| Formula | Space group | Theory | Volume per atom [A^3/atom] |
|---|---|---|---|
| MoCr$_4$In intermetallic | F$\bar{4}$3m | optPBE-vdW | 13.7 |